With r²SCAN+U, we obtain for AcFeHfO5 in C2/c a theoretical bandgap of 3.30 eV.